Calculated properties

[r2SCAN] interstitial N in a stack of monoclinic HfO2(001) between TiN(111) electrodes, 1.4 Å from the electrode's outer plane at interface 1, 6.3×10¹³ per cm² (remark: one site in one model): number of electrons donated to the metal gate by the defect, Bader partitioning = -0.76, nearest-neighbour distance of the N atom (N–Ti) = 2.11 angstrom, net Bader charge of the N atom = -1.85 e
[r2SCAN] O vacancy in an a-ZrO2 stack contacted on both sides by TiN(001) electrodes, 7.9 Å from the electrode's outer plane at interface 1, in the amorphous ZrO2, at a site bonded to 4 Zr, 8.6×10¹³ per cm² (remark: one site in one model; only metastable here): number of electrons donated to the metal gate by the defect, Bader partitioning = 0.88, shortest distance across the vacancy, Zr-Zr = 3.38 angstrom